Task: estimate the MACE-MPA-0 (machine-learned potential) result for AuCu<sub>3</sub>Sn<sub>4</sub> (space group #10).
Answer: energy of formation -0.1 eV/atom

Task: estimate the DFT-PBEsol result for CoNi3GeSi3 (space group Pm).
Answer: energy of formation -0.5 eV/atom

Task: estimate the DFT (LDA) result for CaSnZn<sub>2</sub>O<sub>4</sub> (space group #12) (remark: doubtful: it includes the strain energy of another functional's geometry).
Answer: energy of formation -1.9 eV/atom

Task: estimate the PET-OMat-S (machine-learned potential) result for Ti<sub>2</sub>IrRuSi<sub>4</sub> (space group #6).
Answer: energy of formation -0.5 eV/atom